Simulation summary

According to r²SCAN, an O atom (bonded to 2 In and 2 Zn; 3.32 Å from the defect) at interstitial H (charge -1; as a hydroxyl; nearest metals Zn at 2.3 Å, Zn at 2.4 Å, Zn at 2.4 Å, In at 2.7 Å and Zn at 2.8 Å) in a-InZnO (In:Zn = 1:3) (remark: such values missed their lab check; a learned potential made the glass; it may ionize in a larger cell; metals trap two of the electrons, and in HSE06 such forms are almost never as stable as charge +1; includes a lasting rearrangement of the glass) has a nuclear quadrupole coupling constant C_Q of ¹⁷O of 2.31 MHz and an EFG asymmetry parameter η of 0.41.
According to HISS, Pb on Al's site in alpha-Al2O3 (R-3c) (net spin 1 μB at charge 0 and 0 μB at charge -1) (remark: such values missed their lab check) has a vertical photoluminescence energy for electron capture at charge 0 of 3.04 eV, a vertical photoionization energy for electron emission from charge state -1 of 5.89 eV, a vertical emission energy for radiative hole capture at charge state -1 of 3.55 eV and an E_abs for hole photoemission to the valence band from q = 0 (vertical) of 6.41 eV.
At the rev-vdW-DF2 level, the band of the twist of CH2 bonded to C and O (mixed with the rock of CH3 bonded to C; one mode per cell) at the reacting site after the step O-H* + SiMe3(OEt) → O-SiMe2(OEt)* + CH4 on α-cristobalite SiO2(101) slab bearing 4.9 single silanols (≡Si-OH) per square nanometer of surface (supercell cross-section 1.6 nm²) (remark: not checked against measurements; the product may have lower forms) shows an out-of-plane IR intensity per cell of 0.0 km/mol.
At the harmonic transition-state theory on rev-vdW-DF2 level, the reaction Ti(CH3)2Cp2* → Ti(CH3)Cp2* + CH3* on Si-terminated C54-TiSi2(111) precovered with 17.6 Ti per nm² (cell cross-section 1.82 nm^2) (remark: this method missed its lab check on clean surfaces' barriers; the program warned about an electronic state; a lower path, on which other bonds change too, may exist; only an estimate, as no saddle converged; may be too fast, as any rise to the separated fragments isn't counted) shows a log10 of the reaction probability per gas-surface collision at 300 °C of 0.0.
At the TASK on r²SCAN+rVV10 geometries level, a short-circuited TiN(111)/Al0.67Sc0.33N(0001)/TiN(111) capacitor with a wurtzite film and Ti-terminated electrodes (8 cation planes thick, ordered alloy with zigzag chains of the rarer cation, rock-salt TiN strained to fit the film, single domain, with Al in place of the metal of the electrode's first plane at its top interface, polarized away from the top interface) (remark: not checked against measurements; the electrode is strained by up to 5.6%; an interface reacted) shows an Ez in the film (+z along the out-of-plane polarization) of 6.6 MV/cm.
According to RPBE at r²SCAN's lattice, the complex formed by sulfur substituting for carbon and sulfur substituting for carbon in 4H-silicon carbide (4H polytype, charge 0, Cs symmetry, atom: the defect's S, with 4 Si as neighbours) has a highest single-atom vibrational wavenumber with all other atoms frozen of 404 cm^-1.
According to r²SCAN on HSE06 geometries, the complex formed by boron substituting for aluminum and oxygen substituting for nitrogen in aluminum nitride (charge 0, spin 1/2, about Cs symmetry, nucleus: Al with 4 N at 1.89 to 1.92 Å, 3.11 Å from the atom with the most spin, mean of 2 alike) (remark: the isotropic part lacks core polarization) has an a_iso(²⁷Al) of 24.0 MHz and a b(²⁷Al) = (A∥ − A_iso)/2 of 1.58 MHz.
According to TASK, interstitial-type Ga defect near the boundary of non-crystalline Al2O3 on non-crystalline InGaZn4O7 (4.6 Å from interface 2 in a-Al2O3, bonded to 4 O for q = +3 and to 1 O for q = +1) (remark: one site in one model; one charge is only metastable; includes a wider rearrangement of the stack; the defect moves or rebonds away from this site; not converged with the cell's size; its depth differs with its charge; the same calculation in HSE06 missed its lab check) has a thermodynamic charge-state transition energy (+3/+2) measured from the valence band top of amorphous InGaZn4O7 of 4.24 eV and a thermodynamic charge-state transition energy (+3/+1) measured from the valence band top of amorphous InGaZn4O7 of 3.18 eV.
According to RPBE, zirconium disilicide (Cmcm) (C49 structure, axes c < a < b, in tension along [001], other stresses relaxed) (remark: past the first instability in r2SCAN) has a Cauchy stress at 10% tensile strain of 15.9 GPa, a Cauchy stress at 12.5% tensile strain of 18.0 GPa, a Cauchy stress at 15% tensile strain of 20.2 GPa, a Cauchy stress at 17.5% tensile strain of 22.2 GPa, a Cauchy stress at 20% tensile strain of 23.6 GPa and a Cauchy stress at 22.5% tensile strain of 24.5 GPa.
At the binary-encounter-Bethe (BEB) theory on G0W0 levels//ωB97X-D3(BJ) level, gaseous IrCp(CO)(NCMe) (name: (acetonitrile)(carbonyl)(cyclopentadienyl)iridium) (remark: not checked against measurements) shows a total electron-impact ionization cross section Q_ion(8 eV) of 0.132 Å², a total electron-impact ionization cross section Q_ion(10 eV) of 1.12 Å², a total electron-impact ionization cross section Q_ion(12 eV) of 2.68 Å², a total electron-impact ionization cross section Q_ion(15 eV) of 5.56 Å², a total electron-impact ionization cross section Q_ion(20 eV) of 11.6 Å² and a total electron-impact ionization cross section Q_ion(30 eV) of 20.3 Å².
At the PBEsol at r²SCAN's lattice level, Al on Zn's site next to Mg on Zn's site in wurtzite ZnO (P63mc) (charge +1, Cs symmetry, local vibrational mode: the highest of 9) (remark: its lab check passed, but had no case like this) shows a ν_harm of 674 cm^-1.
According to DD-PBE0 on HSE06 geometries, the complex formed by lanthanum substituting for zirconium and interstitial hydrogen in zircon-type ZrSiO4 (charge +2, spin 1, about C1 symmetry, nucleus: O with 1 Si at 1.66 Å and 2 Zr at 2.23 to 2.31 Å, 7.93 Å from the atom with the most spin) (remark: the defect's images may have set the spin's place) has an isotropic hyperfine interaction with the oxygen-17 nucleus of -30.0 MHz, an axial component of the ¹⁷O hyperfine tensor, (A∥ − A_iso)/2 of -33.4 MHz, an oxygen-17 quadrupole coupling constant (QCC) of -5.07 MHz and an integrated spin magnetization in the atom's Voronoi volume of 0.403 electrons.
At the B3LYP-D4/C-PCM with 12 explicit outer waters level, [TiF2(OH)(H2O)3] (solvent: water) (oct., spin mult. 2) shows a Ti–F bond length (avg.) of 1.924 Å, a mean Ti–O(hydroxo) distance of 1.956 Å, an average Ti–O distance to the coordinated water molecules of 2.222 Å, a number of H-bonds donated to outer-shell waters of 6 and a total number of HBs accepted from the outer solvating waters of 6.
At the r²SCAN level, the 13 O atoms (those within 4 Å of the defect) at an O vacancy holding one H (charge -1; as H on metal; the missing O was bonded to 4 Zn; nearest metals Zn at 1.7 Å, Zn at 2.0 Å, Zn at 2.3 Å, Zn at 2.7 Å and Zn at 3.3 Å) in a-GaZnO (Ga:Zn = 1:2) (remark: not checked against measurements; a learned potential made the glass; it may ionize in a larger cell; metals trap two of the electrons, and in HSE06 such forms are almost never as stable as charge +1; includes a lasting rearrangement of the glass; without the cell's charged background, about 0.2 eV higher per unit of positive charge) shows a mean O 1s ΔBE (initial state, same atoms, defective minus defect-free) of -0.14 eV.
According to r²SCAN on HSE06 geometries, the complex formed by tin substituting for gallium and zinc substituting for gallium in monoclinic gallium oxide (charge +1, spin 1/2, on the Ga site with 4 O at a mean 1.84 Å and the Ga site with 6 O at a mean 2.00 Å, about Cs symmetry, nucleus: O with 1 Zn at 2.02 Å and 2 Ga at 2.05 Å, with the most spin) (remark: in a test radical the isotropic part was over 25% off the all-electron value) has an isotropic hyperfine interaction with the oxygen-17 nucleus of -93.3 MHz and an axial component of the ¹⁷O hyperfine tensor, (A∥ − A_iso)/2 of -112 MHz.
According to r²SCAN on r²SCAN+rVV10 geometries, a Hf atom (in C4H12HfN2; bonded to 2 N, and to 4 O of the surface) of the adsorbed product of the step O-H* + O-Hf(NMe2)3* → (O)2Hf(NMe2)2* + HNMe2 (earlier: Hf(NMe2)4 binds at O-H and loses NMe2 as HNMe2) on amorphous HfO2 with 6.7 OH groups/nm² (surface coverage 0.84 nm⁻²) (remark: one small patch, and a learned potential made the glass; the product may have lower forms) has an atoms-in-molecules (AIM) charge on Hf in the ground state of 2.51 e, a Bader charge of Hf with the core hole (hole charge included) of 2.58 e and an increase in the adsorbate's Bader electron population with the core hole (an overestimate of the charge transfer) of 0.49.